DFT results

Compound  Space group  Case  Functional  Remark  Result
CuNCO  P2₁/m  biaxially strained by -1.5% in the (001) plane  rev-vdW-DF2  doubtful: it relaxed to a cell whose proportions differ from the given one's by over 8%  harmonic mean of the directional hole effective masses 1.650 m₀; E(ε) − E(0) 0.288 meV per atom; average in-plane stress (σxx + σyy)/2 (tensile > 0) -0.334 GPa
ordered In₀.₅Sc₀.₅BN₂  I4̄2m  -  DFT-LDA  doubtful  harmonic mean of the directional hole effective masses 1.667 m₀